DFT results

1. Th4GeAsTe2 (P2/m, #10): r²SCAN+rVV10 band centre from the Fermi level (filled shells, Ge 4p) -2.30 eV, electrons per atom (filled shells, As 4s) 1.4, band centre from the Fermi level (filled shells, As 4s) -11.26 eV, electrons per atom (filled shells, As 4p) 3.5, band centre from the Fermi level (filled shells, As 4p) -3.50 eV, electrons per atom (filled shells, Te 5s) 1.6